DD-PBE0 on HSE06 geometries run on monoclinic HfO2, pair made of carbon substituting for oxygen and tantalum substituting for hafnium, charge 0, spin 1/2, on the O site with 4 Hf at a mean 2.20 Å, about C1 symmetry, nucleus: Ta with 6 O at 1.96 to 2.26 Å and 1 C at 2.03 Å, part of the defect, 2.03 Å from the atom with the most spin (remark: transition-metal guests' couplings missed their lab check; this charge is never the stable one; the PAW potential made test molecules' isotropic parts too large; the isotropic part lacks core polarization) finished: isotropic hyperfine coupling constant of ¹⁸¹Ta = -65.4 MHz
HISS run on alpha-Al2O3 in R-3c, pair made of fluorine substituting for oxygen and an oxygen monovacancy, net spin 1 μB at charge 0 and 0 μB at charge -1 (remark: this method missed its lab check) finished: acceptor ionization energy (0/-1) = 7.86 eV, (0/-1) acceptor level below the conduction band = 1.59 eV
r2SCAN+rVV10 run on α-quartz SiO2(0001) with 9.7 geminal silanols per nm², reaction O-H* + InMe3 → O-InMe2* + CH4 (first ligand exchange), 1.44 nm² cell finished: In-O internuclear distance across the new bond in the optimized product structure = 2.12 Å
r2SCAN molecular dynamics run on clean Mo(110) surface after addition of 7.2 F/nm², recoil ejection of MoF from the surface, kick along the outward normal to the group MoF as a whole with ligands that it shared with its neighbours, which has 10 Mo-Mo, 1 Mo-F and 2 F-Mo bonds to the surface and whose Mo lies 1.40 Å below the highest atom, 0.84 nm² cell at 0 K, one trajectory after a recoil of 9.206 eV finished: net rise of the MoF over the first 158.82 fs = 3.51 Å, net rise of the MoF over the first 211.13 fs = 4.02 Å, net rise of the MoF over the first 279.78 fs = 4.52 Å
r2SCAN+rVV10 run on otherwise H-covered Si(110), band of the Ge-H stretch of GeH bonded to Ge and two Si (one mode per cell) at the reacting site after the step PH3(g) → PH2* + H* (at two bonded surface atoms (bare Ge and bare Ge)), 1.3 nm² cell (remark: the product may have lower forms) finished: mean length of the bonds involved in the stretch = 1.541 Å, Cartesian spring constant between the bonded atoms along the internuclear axis = 14.9 eV/Å²